Formula  Space group  Case  Method  E_f [eV/atom]
beta-CrPO4  Cmcm  -  r²SCAN+U  -2.47
MoFeSi  Cmcm  -  DFT (r2SCAN)  -0.33
Sr2Zn2TiN4  P-1  -  DFT (r2SCAN)  -0.94
ruthenium trioxide  Ama2  -  r²SCAN+rVV10  -0.63
La2Rh3C2  C2/m  -  DFT (r2SCAN)  -0.38
TiCrCuAl  F-43m  -  DFT (PBEsol)  0.02
Nb2S5  P21/m  -  DFT (r2SCAN)  -1.05
Li2CdGeSe4  Pmn21  -  r²SCAN+rVV10  -0.87
CoPd5Pb2Bi2Se4  C2  -  DFT (PBEsol)  -0.34
NiP2Se7  P-1  -  r²SCAN+rVV10  -0.09
Mn7Ti4O18  P3  -  r²SCAN+U  -2.45
NiHfS3  R-3  -  r²SCAN+rVV10  -1.22
Ru3Ge2  Pnma  -  DFT (r2SCAN)  -0.13
RhNb2O7  P1  -  r²SCAN+rVV10  -2.27
Cu3VS3  P2  -  r²SCAN+rVV10  -0.59
molybdenum triselenide  P2  -  r²SCAN+rVV10  -0.52
Zr3TaRu4B8  Pm  -  DFT (r2SCAN)  -0.72
HfMnSn2  Pbam  no spin  DFT (r2SCAN)  0.05
RhSb  Pnma  -  r²SCAN+rVV10  -0.53
FeTa3N6  Amm2  -  DFT (r2SCAN)  -0.78
1T-hafnium diselenide  -  -  r²SCAN+rVV10  -1.54
calcium orthostannate  Cmmm  spin-paired calculation  DFT (r2SCAN)  -2.65
Mn2Rh12P7  P-6  -  DFT (r2SCAN)  -0.74
Ir3Te  P4/nmm  -  DFT (r2SCAN)  0.00
ThMnFeAl2  I-4m2  -  DFT (r2SCAN)  -0.18
Na2Cu3O4  Pnma  -  DFT (r2SCAN)  -1.06
Fe4Ni3PtSi16  P-4m2  -  DFT (r2SCAN)  -0.29
CaMnAl2O6  P21/c  -  r²SCAN+U  -2.97
Hf2TaC2N  P63/mmc  -  DFT (r2SCAN)  -1.31
Cu2Ti2O5  C2/m  -  DFT (r2SCAN)  -2.15
LaTiAs2  P4/nmm  -  r²SCAN+rVV10  -1.19
Ta3N2  P63/mcm  -  DFT (r2SCAN)  -0.93